crystal & system & method & remark & E$_{seg}$ vs. substitutional solute in bulk Ir (E$_{seg}$ < 0: segregation favored) [eV] \\
\hline
Ir (fcc) sigma-9 (114)[1$\bar{1}$0] symmetric tilt boundary containing Ti & Ir substitutional site, 0.8 Å off the boundary plane, 1 solute/1.25 nm² & r²SCAN & this method missed its lab check & -0.09 \\